{"formula": "orthorhombic BaH4P2O8", "case": "Vac(H)^{0} defect (site 2 of 2), 60-atom supercell", "xc": "DFT (PBEsol)", "remark": "doubtful: the cell isn't fully relaxed", "total magnetic moment per cell [μ_B]": 1, "max. atomic spin moment m_s [μ_B]": 0.409}
{"formula": "Mg3Ag2Al7", "sg": "R-3m", "case": "neutral Al-on-Ag antisite, 48-atom cell, from the pure elements", "xc": "r2SCAN meta-GGA", "defect formation energy [eV]": 0.5}
{"formula": "Cd4Ba4P4Br3Cl", "sg": "R3m, no. 160", "xc": "DFT-LDA", "remark": "doubtful: it includes the strain energy of another functional's geometry", "formation energy from the elements [eV atom⁻¹]": -1.2}
{"formula": "Y-Sc compound Y4Sc3", "sg": "I4/mmm, no. 139", "case": "(101) surface, thickness t = 13.6 Å", "xc": "DFT (PBEsol)", "work function Φ [eV]": 3.1}
{"formula": "Sc4CS3", "sg": "Cmmm, no. 65", "xc": "DFT (PBEsol)", "formation energy from the elements [eV atom⁻¹]": -1.8}
{"formula": "magnesium lanthanum oxide MgLa2O4", "sg": "Cmce, no. 64", "case": "(110) surface, thickness t = 12.5 Å", "xc": "r2SCAN meta-GGA", "theoretical direct band gap [eV]": 3.739}
{"formula": "TiCo6Sn6", "sg": "P6/mmm", "case": "(10-11) surface, 12.0 Å film", "xc": "r2SCAN meta-GGA", "magnetic moment [μ_B/atom]": 0.8}
{"formula": "Mn-Fe-Pd-Ni compound Mn3Fe4Pd3Ni4", "sg": "P4mm, no. 99", "case": "Cu(Ni) defect (site 4 of 4), 25% Cu substitution", "xc": "PBEsol+DMFT", "maximum long-time d-shell magnetic moment in the paramagnetic phase [μ_B]": 3.693, "largest instantaneous d-electron local moment [μ_B]": 3.815}
{"formula": "francium yttrium lutetium sulfide Fr3Y2LuS6", "sg": "C2/m, no. 12", "xc": "PET-MAD-S 1.6+D3(BJ) (machine-learned potential)", "bulk elastic modulus [GPa]": 43}
{"formula": "cadmium telluride CdTe", "sg": "P42/mnm, no. 136", "case": "(100) surface, thickness t = 11.9 Å", "xc": "vdW-DF-cx", "ionization potential (IP) [eV]": 5.4, "observed": "CdTe (F-43m): ionisation energy 5.8 eV"}
{"formula": "Ga4Se3S", "sg": "C2/m, no. 12", "case": "P(S) defect, 1 out of 4", "xc": "DFT-LDA", "remark": "doubtful", "total magnetic moment per cell [μ_B]": 0.286, "max. atomic spin moment m_s [μ_B]": 0.093}
{"formula": "Hg2CuBSe2S2", "sg": "P1, no. 1", "xc": "r2SCAN meta-GGA", "mixing enthalpy with respect to I-4 CuHg2BS4 and I-4 CuHg2BSe4 [meV/atom]": -0.038}
{"formula": "Nb-Ag compound Nb3Ag2", "sg": "I4/mmm, no. 139", "xc": "HISS", "theoretical E_g [eV]": 0.0}
{"formula": "Pb3SSe2", "sg": "C2/c, no. 15", "case": "Cl(S) defect, 1 out of 6", "xc": "HSE06 hybrid DFT", "remark": "doubtful: the k-mesh, or the interpolation on it, may be too coarse", "theoretical widest gap in the density of states around E_F [eV]": 0.811}
{"formula": "tin arsenide SnAs", "sg": "R3m, no. 160", "case": "isolated sheet, 3-layer-thick film", "xc": "rVV10", "average DOS within approximately ±0.2 eV of the Fermi level [states/eV per atom]": 0.073}
{"formula": "Ag2Cr2SiS6", "sg": "C2/m", "case": "(010) surface, 15.4 Å film", "xc": "HSE12", "remark": "not the ground state", "ionization potential (IP) [eV]": 6.1}
{"formula": "TiBa2OF6", "sg": "Cc, no. 9", "case": "Cl(F) defect (site 2 of 6), 1 out of 24", "xc": "DFT-LDA", "substitution energy E_sub [eV]": 2.8}
{"formula": "Y3Sc4N7", "sg": "Immm", "case": "neutral Y vacancy (site 2 of 2), 28-atom cell", "xc": "r2SCAN meta-GGA", "average outward movement of the atoms coordinating the defect site [Å]": 0.108, "maximum host-atom displacement [Å]": 0.180}
{"formula": "calcium titanium oxide CaTiO3", "sg": "R-3, no. 148", "case": "Vac(O)^{0} defect, 40-atom supercell", "xc": "HSE06 hybrid DFT", "maximum host-atom displacement [Å]": 0.110}
{"formula": "strontium nickel fluoride Sr2NiF6", "sg": "P-3m1, no. 164", "xc": "HSE06 hybrid DFT", "average volume per atom [Å3/atom]": 13}
{"formula": "Ba-Pt-Al compound BaPtAl2", "sg": "Cmcm, no. 63", "case": "(001) surface, thickness t = 3.7 Å", "xc": "HSE06 hybrid DFT", "remark": "doubtful: it includes the strain energy of another functional's geometry", "E_surf [J m⁻²]": 1.0}
{"formula": "In2Ga3P5", "sg": "I-4m2", "xc": "HSE06 hybrid DFT", "theoretical direct band gap [eV]": 1.938, "observed": "Ga0.6In0.4P (alloy, F-43m): band gap 1.85 eV (approximate; 30-35 nm film made by In ion implantation of GaP(111) and annealing)"}
{"formula": "Nb-Ni compound NbNi", "sg": "P4/mmm, no. 123", "xc": "PET-OMat-S (machine-learned potential)", "minimum optical phonon frequency ω_min at the Γ point (imaginary modes negative) [cm-1]": 177.9}
{"formula": "MgTeMoO6", "sg": "P21212", "case": "sheet, 1 layer", "xc": "EV93", "theoretical direct band gap [eV]": 3.414}